Simulation summary

We ran HSE06 on Ag2Cu2O3 (I41/amd) and found that its calculated band gap is 2.31 eV. When Ag2Cu2O3 (I41/amd) is measured, the optical gap is 2.2 eV (direct, RF sputtered film).

We ran HSE06 on Bi2B6O9 (C2) and found that its calculated band gap is 1.08 eV.

We ran HSE06 with spin-orbit coupling on La3SbTe3 (R3c) and found that its calculated band gap is 0.84 eV.

When Hf2Si3Bi2 (Cmcm) is calculated with r2SCAN+rVV10, the calculated band gap is 0.00 eV.

We ran r2SCAN on trigonal ThScAu2InSn (P3m1, No. 156) and found that its calculated band gap is 0.00 eV.

We ran HSE06 on AgAlI4 (I-4) and found that its calculated band gap is 4.10 eV.

When monoclinic NbO2 (P2_1/c, No. 14) is calculated with HSE06, the calculated band gap is 1.18 eV. Experimentally, NbO2 (I41/a) has a band gap of 0.88 eV.

We ran r2SCAN+U on rhombohedral Sc3VO6 (R-3, No. 148) and found that its calculated band gap is 1.39 eV.